DFT results

Formula; Symmetry; Functional; Remark; Formation energy [eV per atom]
RhSrF6; R-3, #148; N12; doubtful: it includes the strain energy of another functional's geometry; -2.48
Al2CuRh; P4/mmm, #123; r2SCAN; doubtful: it includes the strain energy of another functional's geometry; -0.70